With MACE-MPA-0 (machine-learned potential), we obtain for triclinic Sn2Ti2Te3SSe4 (P1, triclinic) a heat of formation of -0.5 eV per atom.